Computed values

amorphous GeO2 with one added Al atom (charge +1, mean over cells) was studied in r²SCAN+rVV10 on r²SCAN geometries (remark: not checked against measurements; a learned potential made the glass; a lower path may be missing), where its energy barrier to migrate 10 Å from the most stable site equals 3.70 eV. interstitially incorporated Na in H-containing amorphous SiOCN (11% H) (charge +1, mean over cells) was studied in HSE06 on r²SCAN geometries (remark: not checked against measurements; the glass is a bond-switching model), where its energy barrier to migrate 10 Å from the most stable site equals 0.87 eV. an extra Al atom in amorphous silicon oxycarbide with 9% C and no H (charge 0, mean over cells) was studied in DFT (r2SCAN) (remark: not checked against measurements; the glass is a bond-switching model; charge or spin leaves the guest in some cells), where its energy barrier to migrate 10 Å from the most stable site equals 3.20 eV. Mo dissolved interstitially in a-SiCN:H with 39% H (charge +1, mean over cells) was studied in DD-PBE0 on r²SCAN geometries (remark: not checked against measurements; the glass is a bond-switching model; an electronic state is unsure; a saddle is unconfirmed; a lower path may be missing), where its energy barrier to migrate 10 Å from the most stable site equals 2.81 eV.